Simulation summary

HfCd7In16Ge8As32 (space group I-42m); r²SCAN+rVV10 (remark: the magnetic order is undecided); net magnetic moment μ: 0.0 μB per atom
Ge4 S1 Se3 (space group #31); r2SCAN; net magnetic moment μ: 0.0 μB per atom
Li2FeBO4 (space group C2221); HSE06; net magnetic moment μ: 0.0 μB per atom
Ag2 Ba2 Te3 (space group #166); SCAN; net magnetic moment μ: 0.0 μB per atom
Na1 Se8 Zr4 (space group #166); r²SCAN+rVV10; net magnetic moment μ: 0.0 μB per atom
Ti1 W8 (space group #139); r2SCAN; net magnetic moment μ: 0.0 μB per atom
Co2 Pb3 Ru1 (space group #51); r2SCAN; net magnetic moment μ: 0.7 μB per atom
In1 Se3 Y1 (space group #36); rev-vdW-DF2; net magnetic moment μ: 0.0 μB per atom